Simulation summary

crystal & case & functional & remark & oxygen-17 quadrupolar coupling C_Q [MHz] & quadrupolar asymmetry parameter η_Q \\
\hline
amorphous InGaZnO4 quenched at 3 K/ps & O atom (neighbours Ga at 1.86 Å (which has 4 O), Zn at 2.02 Å (4 O), Zn at 2.08 Å (4 O), Zn at 2.17 Å (4 O); 2.56 Å from the defect) at an O vacancy (charge +2; the missing O was bonded to 1 In and 2 Ga; nearest metals Ga at 2.4 Å, Zn at 2.7 Å, Ga at 2.7 Å, In at 2.8 Å and Zn at 2.8 Å) & LAK on r²SCAN geometries & such values missed their lab check; a learned potential made the glass & 3.09 & 0.62 \\